Formula  Symmetry  Method  Result
Mg2Hf  I4/mmm  r2SCAN meta-GGA  E_form 0.1 eV/atom
Ga2In5  P-1, #2  r2SCAN meta-GGA  calculated bandgap energy 0.0 eV